Computed values

Compound & Symmetry & Case & measured & Method & Remark & Result \\
\hline
Co3Ni2O8 & C2/m, No. 12 & - & - & DFT-PBEsol & - & ΔEf -0.97 eV atom⁻¹ \\
B1 AlN & - & Mn on the Al site, site fraction 1/16 & - & DFT-PBEsol & - & total spin moment ms of the cell 4 Bohr magnetons; largest single-site spin moment (m_max) 3.314 Bohr magnetons \\
Zn3Cd5SeTe7 & Pmm2, No. 25 & - & - & DFT-r2SCAN & - & CBM effective mass 0.10 m₀ \\
ZrO2 & Pnma, No. 62 & - & - & mBJ & - & median ħω of optical transitions 9.305 eV \\
rutile SnO2 & P42/mnm & Co substituting for Sn, 1 in 8 & - & mBEEF & doubtful: it includes the strain energy of another functional's geometry & substitutional energy 3.45 eV \\
Ge3O4 & Pbam, No. 55 & (010) surface plane, 16.7 Å thick layer & - & DFT (LDA) & doubtful: it includes the strain energy of another functional's geometry & E_surf 0.53 J m⁻² \\
rock-salt ThC & Fm-3m, No. 225 & O on the C site, site fraction 1/16 & - & DFT-PBEsol & doubtful & substitutional energy -5.89 eV \\
titanite-type CaGe2O5 & C2/c, No. 15 & Cu on the Ca site, site fraction 1/4 & - & DFT-HSE06 & - & theoretical E_gap (HOMO-LUMO) 3.525 eV; total spin moment ms of the cell 1 Bohr magnetons; largest single-site spin moment (m_max) 0.773 Bohr magnetons \\
Nb2MoCrN4 & Pm & neutral N vacancy (next to 3 Mo and 3 Nb), 32-atom cell & - & DFT-PBEsol & - & N(E) within ~0.4 eV of EF 0.434 states/eV per atom; spin polarisation near the Fermi level 1.92 %; total spin moment ms of the cell 0.218 Bohr magnetons; largest single-site spin moment (m_max) 1.727 Bohr magnetons \\
Cu2PSe4 & I-42m, No. 121 & - & - & SevenNet-l3i5 (machine-learned potential) & - & ΔEf -0.13 eV atom⁻¹ \\
CaPdCuGa2 & I-4m2 & - & - & DFT-r2SCAN & - & N(E) within ~0.2 eV of EF 0.421 states/eV per atom \\
Ba2Zn & I4/mmm & (110) surface, 14.3 Å film & - & vdW-DF3-opt1 & - & electron work function 2.71 eV \\
Ca3MnGa3Ge2 & - & thin film exposing the (10-10) face, around 12 Å in thickness, indices relative to the ordered structure's axes, outermost Ca exchanged for Mg & - & DFT-r2SCAN & - & net magnetization 0.39 μ_B/atom \\
Pt2Si3 & P63/mmc, No. 194 & Pb on the Pt site, site fraction 1/12 & - & DFT-r2SCAN & - & unit cell dimension a 3.983 angstrom; unit-cell parameter c 12.06 angstrom; average of the 8 shortest interatomic distances from the doping site 2.858 angstrom; relative change in volume per atom 4.188 % \\
fluorite-type PtIn2 & - & (311) surface plane, 9.6 Å thick layer & - & DFT-PBEsol & - & electron work function 4.43 eV \\
RbCl2F & Cm, No. 8 & (010) surface plane, 6.9 Å thick layer & - & GAM & - & theoretical electronic band gap 2.67 eV \\
BaCuAgO2 & C2/c, No. 15 & - & - & MS2 & doubtful: it includes the strain energy of another functional's geometry & ΔE_mix vs. I41/amd BaCu2O2 and I41/amd BaAg2O2 -10.26 meV atom⁻¹ \\
Fr2TaCl6 & Fm-3m, No. 225 & (111) surface plane, 18.0 Å thick layer & - & DFT-PBEsol & - & N(E) within ~0.2 eV of EF 1.241 states/eV per atom \\
SrRuNiSi2 & I-4m2, No. 119 & - & - & MACE-MPA-0 (machine-learned potential) & without LO-TO splitting & highest-frequency Γ mode without LO–TO splitting 343 cm^-1 \\
MgAg6Bi & P-6m2 & Li substituting for Mg, 1 in 6 & - & DFT-r2SCAN & - & N(E) within ~0.4 eV of EF 0.303 states/eV per atom \\
Li2PdI6 & P-31m & sheet, 2 layers & - & rev-vdW-DF2 & - & electron affinity 5.45 eV \\
Mo3MnRu2 & P4/mmm, No. 123 & - & - & HISS & - & N(E) within ~0.4 eV of EF 0.565 states/eV per atom; spin polarisation near the Fermi level 0.68 %; largest single-site spin moment (m_max) 4.142 Bohr magnetons \\
WMoSSe3 & P2/m & - & - & MACE-MPA-0+D3(BJ) (machine-learned potential) & - & incompressibility 49 GPa \\
Cu2HgSiS4 & Pmn21 & In substituting for Hg, 1 in 4 & - & DFT-r2SCAN & - & unit cell dimension a 7.733 angstrom; lattice parameter b 6.410 angstrom; unit-cell parameter c 6.256 angstrom; average of the 4 shortest interatomic distances from the doping site 2.648 angstrom; relative change in volume per atom 0.938 % \\
Ba4Mg4Bi2SbAsH4 & Pm, No. 6 & - & - & DFT-r2SCAN & - & mass per unit volume 5.128 g/cm³; avg. NN distance rNN 2.731 angstrom; lattice parameter b 4.626 angstrom; unit-cell parameter c 9.571 angstrom; ∠(a, c) of the conventional cell 90.03 degrees; mean interatomic distance between antimony and its 4 nearest neighbouring atoms 2.884 angstrom \\
Li2TlAsS4 & I-42m, No. 121 & (100) surface plane, 16.5 Å thick layer & - & DFT-HSE06 & - & theoretical minimum direct band gap 2.476 eV \\
Ca2Y4Ag3 & Amm2, No. 38 & - & - & WC & - & N(E) within ~0.4 eV of EF 0.993 states/eV per atom \\
Cd5ZnS2Se4 & P31m, No. 157 & neutral S antisite on the Cd site (next to 1 S and 3 Se), 36-site supercell, all Δμ = 0 relative to the elemental phases & - & rMS-RPBEl & doubtful: it includes the strain energy of another functional's geometry & defect formation enthalpy ΔHf 3.59 eV \\
Si & P21/m, No. 11 & (010) surface plane, H-terminated 3.8 Å slab & bulk Si (Fd-3m): band gap 1.1 eV (bulk) & N12-SX & - & theoretical electronic band gap 3.85 eV \\
CdHgZn2Te4 & R3m, No. 160 & Ag on the Zn site (site 2 of 2), site fraction 1/8 & - & DFT-r2SCAN & - & unit cell dimension a 4.473 angstrom; unit-cell parameter c 44.32 angstrom; average of the 4 shortest interatomic distances from the doping site 2.756 angstrom; relative change in volume per atom 0.285 % \\
TaPt & P4/mmm, No. 123 & (101) surface plane, 4.6 Å thick layer & - & r2SCAN+SOC & doubtful & N(E) within ~0.2 eV of EF 0.927 states/eV per atom \\
Hf2Zr2N3 & Cm, No. 8 & C on the N site (site 3 of 6), site fraction 1/18 & - & DFT-PBEsol & - & N(E) within ~0.4 eV of EF 0.444 states/eV per atom \\